Simulation summary

[PET-OMat-S+D3(BJ) (machine-learned potential)] AlIn3O6 (R3, No. 146), V_In^{0} (site 3 of 3), 40-atom cell, from the pure elements: formation enthalpy = 7.81 eV
[MACE-MPA-0 (machine-learned potential)] Ca2N(11-20) slab (R-3m, No. 166), 3.6 Å film: surface energy per unit area = 0.53 J m-2
[WC] NaZnSb, (100) film, about 11 Å thick, with In for the outermost Na: work function Φ = 4.34 eV
[PBE+D3(BJ)] CdHgI4 (P-4m2, No. 115): G_Hill = 5.54 GPa, Young's modulus (Voigt–Reuss–Hill average) = 14.69 GPa, C11 = 30.02 GPa, C12 = 4.64 GPa
[PBEsol] GeSb2SeTe3, Cl_Te (next to 3 Ge and 3 Sb) in a sheet, 1 in 12 (remark: doubtful): work function Φ = 4.17 eV
[PBE] Pb2ZrTiO6 (I4mm, No. 107), In_Pb, 1 in 6: lattice constant a = 5.562 Å, lattice parameter c = 9.550 Å, average distance from the dopant site to its 4 nearest neighbors = 2.342 Å, volumetric strain based on volume per atom = 1.444 %
[PET-OMat-S (machine-learned potential)] In12P6As3Bi2Sb (P1, No. 1): formation energy = -0.13 eV per atom
[MACE-MPA-0 (machine-learned potential)] 2H-WTe2 (P63/mmc, No. 194), W_Te^{0}, under +2.4% of biaxial strain in the (0001) plane, 24-atom cell, W-rich (remark: doubtful: it includes the strain energy of another functional's geometry): formation enthalpy = 3.69 eV
[PBEsol] YScTa2O8 (P2, No. 3), Nb_Ta (site 1 of 2), 1 in 4: lattice constant a = 4.966 Å, b-axis lattice constant = 5.632 Å, lattice parameter c = 5.173 Å, average distance from the dopant site to its 6 nearest neighbors = 2.005 Å, volumetric strain based on volume per atom = -0.331 %
[PBE] zincblende ZnTe, Cd_Zn, 1 in 16: lattice constant a = 6.206 Å, average distance from the dopant site to its 4 nearest neighbors = 2.826 Å, volumetric strain based on volume per atom = 1.318 %
[PBE] Pd2TeSe (P-6m2, No. 187): computed electronic band gap = 0.00 eV
[PBE] AuCuSn2, (10-10) film, about 8 Å thick, with Ag for the outermost Sn: work function Φ = 4.29 eV